Fe5 Li2 S8 [C2] by r²SCAN → mass density 3.00 g/cm3, ΔE vs. competing phases 20 meV atom⁻¹, energy of cohesion 4.07 eV/atom
Ba1 Ir1 Si1 [P4/nmm] by r2SCAN+rVV10 → mass density 7.08 g/cm3
Na2V3O7 [P-3] by r2SCAN+U → mass density 3.18 g/cm3
Au3 Cs5 Pt1 [Cmcm] by r²SCAN → mass density 6.33 g/cm3, ΔE vs. competing phases 75 meV atom⁻¹, energy of cohesion 2.38 eV/atom
Al1 F6 Rb1 Tl2 [Fm-3m] by r²SCAN → mass density 6.08 g/cm3, ΔE vs. competing phases 23 meV atom⁻¹, energy of cohesion 4.31 eV/atom
TaFe2 [Fd-3m] by r²SCAN → mass density 12.07 g/cm3, ΔE vs. competing phases -6 meV atom⁻¹, energy of cohesion 5.84 eV/atom, density of states at the Fermi energy 1.00 per eV per atom
BaRu2P2 [I4/mmm] by r²SCAN → mass density 6.69 g/cm3, energy of cohesion 5.36 eV/atom, density of states at the Fermi energy 0.32 per eV per atom
Bi1 Mg1 Sb1 Sr1 [Pnma] by r²SCAN → mass density 5.84 g/cm3, ΔE vs. competing phases 33 meV atom⁻¹, energy of cohesion 2.90 eV/atom, density of states at the Fermi energy 0.098 per eV per atom